Simulation summary

crystal, case, method, remark, result
bare (-111) surface of monoclinic ZrO2, "surface Zr atom (bonded to 6 O, and to F of the adsorbate; 1.3 Å below the adsorbate-free surface's top heavy atom) beside reacted HF (split into F (on Zr) and H (on O)), adsorbate coverage of 0.75 per nm²", HSE06 ΔSCF on r2SCAN+rVV10 geometries, "its lab check passed, but had no case like this; its calibration, in a metal, may not carry over; other products may be lower; less sure for a transition metal in a compound", "Zr 3d5/2 BE (vs. E_vac of the adsorbate-free surface, one-point calibration to experiment) 186.91 eV"
hydroxylated α-Al2O3(0001) surface with 15.3 bridging OH groups per nm², "Zr atom (in C9H17N2Zr; bonded to 2 N and 5 C, and to 3 O of the surface) of the adsorbed product of the step O-H* + ZrCp(NMe2)3 → O-Zr(C5H5)(NMe2)2* + HNMe2, adsorbate coverage of 0.73 per nm²", HSE06 ΔSCF on r2SCAN+rVV10 geometries, "its lab check passed, but had no case like this; its calibration, in a metal, may not carry over; the product may have lower forms; less sure for a transition metal in a compound", "Zr 3d5/2 BE (vs. E_vac of the adsorbate-free surface, one-point calibration to experiment) 185.09 eV"
amorphous SiO2 with 4.1 OH per nm², "Zr atom (in C4H12N2Zr; bonded to 2 N, and to 2 O of the surface) of the adsorbed product of the step O-H* + O-Zr(NMe2)3* → (O)2Zr(NMe2)2* + HNMe2 (earlier: Zr(NMe2)4 binds at O-H and loses NMe2 as HNMe2), coverage 0.69 per nm²", PBEsol ΔSCF on r2SCAN+rVV10 geometries, "its lab check passed, but had no case like this; one small patch, and a learned potential made the glass; the surface is metastable, as it has a lower form; its calibration, in a metal, may not carry over; the product may have lower forms; less sure for a transition metal in a compound", "Zr 3d5/2 BE (vs. E_vac of the adsorbate-free surface, one-point calibration to experiment) 186.45 eV"
amorphous Si3N4 with 4.3 NH2 and 4.3 NH per nm², "Zr atom (bonded to 4 N, and to N of the surface) of intact adsorbed Zr(NMe2)4, coverage 0.86 per nm²", r2SCAN ΔSCF on r2SCAN+rVV10 geometries, "its lab check passed, but had no case like this; one small patch, and a learned potential made the glass; the surface is metastable, as it has a lower form; partly dissociated, with a bond stretched by over 18%; its calibration, in a metal, may not carry over; a bond of the surface opens; less sure for a transition metal in a compound", "Zr 3d5/2 BE (vs. E_vac of the adsorbate-free surface, one-point calibration to experiment) 184.98 eV"
gaseous zirconium tetraiodide (ZrI4), "Zr atom (bonded to 4 I), isolated gas-phase molecule", PBEsol ΔSCF on r2SCAN+rVV10 geometries, "its lab check passed, but lacked some of these elements; its calibration, in a metal, may not carry over; less sure for a transition metal in a compound", "Zr 3d5/2 ionization potential (IP, relative to vacuum, aligned to one experimental line) 187.72 eV"
amorphous InGaZnO4 with 6.9 OH groups/nm², "Zr atom (in C6H17N2OZr; bonded to 2 N and O, and to 2 O of the surface) of the adsorbed product of the step O-Zr(NEtMe)3* + H2O → O-Zr(NEtMe)2(OH)* + HNEtMe (earlier: Zr(NEtMe)4 binds at O-H and loses NEtMe as HNEtMe), adsorbate coverage of 0.86 per nm²", r2SCAN ΔSCF on r2SCAN+rVV10 geometries, "its lab check passed, but had no case like this; one small patch, and a learned potential made the glass; the surface is metastable, as it has a lower form; its calibration, in a metal, may not carry over; the product may have lower forms; less sure for a transition metal in a compound", "Zr 3d5/2 BE (vs. E_vac of the adsorbate-free surface, one-point calibration to experiment) 185.78 eV"